Simulation summary

crystal, space group, theory, density of states N(E) averaged over approximately EF ± 0.2 eV [states/eV per atom]
ZrMo2CN2, "Imm2, #44", HSE06, 0.307